{"formula": "trigonal Sn2Ge3C", "sg": "#156", "xc": "BLYP", "remark": "doubtful: it includes the strain energy of another functional's geometry", "formation energy [eV per atom]": 0.46}
{"formula": "NbCoNiCu", "sg": "Pmmm", "xc": "RPA@r²SCAN", "remark": "doubtful: it includes the strain energy of another functional's geometry", "formation energy [eV per atom]": 0.04}
{"formula": "tetragonal Sc3RhCo2", "sg": "#139", "case": "I4/mmm order with 67% unlike pairs", "xc": "PET-OMat-S (machine-learned potential)", "formation energy [eV per atom]": -0.56}
{"formula": "hexagonal Li2PbSnO4", "sg": "#187", "xc": "DFT-LDA", "remark": "doubtful: it includes the strain energy of another functional's geometry", "formation energy [eV per atom]": -1.66}
{"formula": "trigonal Ta2MoS2Se4", "sg": "#156", "xc": "rev-vdW-DF2", "formation energy [eV per atom]": -0.83}
{"formula": "HfMn2AsP", "sg": "P4/mmm", "xc": "MACE-MPA-0 (machine-learned potential)", "remark": "doubtful: it relaxed to a cell whose proportions differ from the given one's by over 8%", "formation energy [eV per atom]": -0.58}
{"formula": "tetragonal Pt8Cu", "sg": "#139", "xc": "MACE-MPA-0 (machine-learned potential)", "formation energy [eV per atom]": -0.05}
{"formula": "monoclinic CCl3F3Sn", "sg": "#12", "xc": "DFT-LDA", "remark": "doubtful: it includes the strain energy of another functional's geometry", "formation energy [eV per atom]": -1.35}
{"formula": "CsPbBr3", "sg": "R-3c", "xc": "WC", "remark": "doubtful: it includes the strain energy of another functional's geometry", "formation energy [eV per atom]": -1.40}
{"formula": "monoclinic Ge2BiSe3", "sg": "#12", "xc": "DFT-LDA", "remark": "doubtful: it includes the strain energy of another functional's geometry", "formation energy [eV per atom]": -0.11}
{"formula": "Ba3Bi2Se7", "sg": "I4/mmm", "xc": "mBEEF", "remark": "doubtful: it includes the strain energy of another functional's geometry", "formation energy [eV per atom]": -1.11}
{"formula": "WTa5Ti2", "sg": "P-4m2", "xc": "RPA@r²SCAN", "formation energy [eV per atom]": 0.05}
{"formula": "tetragonal ScPt5Sn2", "sg": "#139", "xc": "r2SCAN meta-GGA", "formation energy [eV per atom]": -0.59}
{"formula": "CaInSbSe", "sg": "R3m", "xc": "HSE06 hybrid DFT", "remark": "doubtful: it includes the strain energy of another functional's geometry", "formation energy [eV per atom]": -0.99}
{"formula": "monoclinic CdBr3", "sg": "#5", "xc": "r2SCAN meta-GGA", "remark": "doubtful: it relaxed to a cell whose proportions differ from the given one's by over 8%", "formation energy [eV per atom]": -0.87}
{"formula": "rhombohedral InAl6P6Sb", "sg": "#160", "xc": "r2SCAN meta-GGA", "formation energy [eV per atom]": -0.57}
{"formula": "Pt4AgZn3", "sg": "I4/mmm", "xc": "r2SCAN meta-GGA", "formation energy [eV per atom]": -0.46}
{"formula": "cubic CO2", "sg": "#225", "xc": "r2SCAN meta-GGA", "formation energy [eV per atom]": 2.42}
{"formula": "trigonal Ga3AlNAs3", "sg": "#156", "xc": "r2SCAN meta-GGA", "formation energy [eV per atom]": -0.29}
{"formula": "orthorhombic Pd5SnAs2", "sg": "#71", "xc": "HSE06 hybrid DFT", "formation energy [eV per atom]": -0.54}
{"formula": "rhombohedral GdTlS2", "sg": "#166", "xc": "DFT (PBEsol)", "formation energy [eV per atom]": -1.50}
{"formula": "tetragonal ThSe2", "sg": "#129", "xc": "DFT-LDA", "remark": "doubtful: it includes the strain energy of another functional's geometry", "formation energy [eV per atom]": -1.66}
{"formula": "Ta4CoNi3Si4", "sg": "Pmm2", "xc": "r²SCAN+rVV10", "formation energy [eV per atom]": -0.25}
{"formula": "rhombohedral Cd3HgZn4Te8", "sg": "#160", "xc": "WC", "remark": "doubtful: it includes the strain energy of another functional's geometry", "formation energy [eV per atom]": -0.25}
{"formula": "orthorhombic W2Ru5Ir", "sg": "#38", "xc": "MACE-MPA-0 (machine-learned potential)", "formation energy [eV per atom]": -0.15}
{"formula": "monoclinic Mg2SnZnSe4", "sg": "#12", "xc": "DFT (PBEsol)", "formation energy [eV per atom]": -0.79}
{"formula": "monoclinic CuMoO4", "sg": "#15", "experimental value": "CuMoO4 (P-1): formation enthalpy -225 kcal/mol, or -1.63 eV/atom (298 K)", "xc": "vdW-DF", "remark": "doubtful: it includes the strain energy of another functional's geometry", "formation energy [eV per atom]": -1.68}
{"formula": "tetragonal Al2Ru", "sg": "#123", "xc": "HSE06 hybrid DFT", "remark": "doubtful: it includes the strain energy of another functional's geometry", "formation energy [eV per atom]": -0.66}
{"formula": "tetragonal Co2AgNi", "sg": "#123", "xc": "DFT-LDA", "remark": "doubtful: it includes the strain energy of another functional's geometry", "formation energy [eV per atom]": 0.38}
{"formula": "CeAu6Si2", "sg": "P4/mmm", "xc": "SevenNet-l3i5 (machine-learned potential)", "formation energy [eV per atom]": -0.32}
{"formula": "trigonal SnC", "sg": "#156", "xc": "DFT (PBEsol)", "formation energy [eV per atom]": 0.75}
{"formula": "hexagonal KScS2", "sg": "#194", "xc": "r²SCAN+D3(BJ)+SOC", "formation energy [eV per atom]": -2.14}